compound; case; theory; remark; result
an In dangling bond (backed by two P and one O) with added OH near the interface of HfO2 on In-terminated InP(001); 1.0 Å into the InP from interface 2, the lower cation-terminated (001) face of InP against HfO2; HSE06; "one site in one model; the site was built around H, so may be tight; a lower structure may be missing; the passivant also bonds to other atoms; its depth differs with its charge; not checked against measurements"; "binding energy (bound if positive) w.r.t. the free OH radical, p-type limit with E_F at the VBM of InP 1.72 eV; E_b relative to an isolated OH radical (positive if bound), E_F at midgap of InP 2.38 eV; OH dissociation energy to the free OH radical, Fermi level at the conduction-band edge of InP 3.04 eV"
a Si dangling bond (backed by three Si) with added OH near the interface of HfSiO4 on Si(001); 0.6 Å into the Si from interface 2, the lower (001) face of Si against HfSiO4; HISS; "one site in one model; the site was built around H, so may be tight; a lower structure may be missing; its depth differs with its charge; not checked against measurements"; "binding energy with respect to a gas-phase OH radical, positive when bound, with charge q = 0 before and after 4.79 eV; OH binding energy (positive = bound), free-radical reference, Fermi level at the top of the Si valence band 4.59 eV; E_bind (gas-phase OH radical reference, >0 = bound), E_F at midgap of Si 4.79 eV; binding energy of OH relative to the free radical (positive = bound), Fermi energy at the Si conduction band edge 4.59 eV"
O vacancy with added OH near the interface of SiO2 on Si(001) (model 2); 0.8 angstroms inside the silicon from interface 1; HSE06; "one site in one model; a lower structure may be missing; not checked against measurements"; "binding energy with respect to a gas-phase OH radical, positive when bound, with charge q = 0 before and after 2.82 eV; OH binding energy (positive = bound), free-radical reference, Fermi level at the top of the Si valence band 4.12 eV; E_bind (gas-phase OH radical reference, >0 = bound), E_F at midgap of Si 3.56 eV; binding energy of OH relative to the free radical (positive = bound), Fermi energy at the Si conduction band edge 3.00 eV"
an N vacancy with added OH near the interface of Si3N4 on the polar faces of GaN; 1.4 Å into the GaN from interface 1, the Ga face, (0001), of GaN against Si3N4; r²SCAN; "one site in one model; the passivant doesn't stay bonded at the defect; includes a wider rearrangement of the stack; not checked against measurements"; "binding energy with respect to a gas-phase OH radical, positive when bound, with charge q = +2 before and after 5.81 eV; binding energy with respect to a gas-phase OH radical, positive when bound, with charge q = +1 before and after 3.31 eV; binding energy (bound if positive) w.r.t. the free OH radical, p-type limit with E_F at the VBM of GaN 5.67 eV; E_b relative to an isolated OH radical (positive if bound), E_F at midgap of GaN 4.48 eV"
C dangling bond (backed by three Si) with added OH near the interface of Al2O3 on 4H-SiC(0001); distance from interface 2 1.0 Å, within 4H-SiC, (000-1) C-face in contact with Al₂O₃; r²SCAN; "one site in one model; the site was built around H, so may be tight; a lower structure may be missing; includes a wider rearrangement of the stack; involves a charge that breaks a bond of the interface's own; its depth differs with its charge; not checked against measurements"; "binding energy with respect to a gas-phase OH radical, positive when bound, with charge q = -1 before and after 3.22 eV; binding energy (positive if bound) relative to a free OH radical (Fermi level at mid-gap of 4H-SiC) 4.75 eV"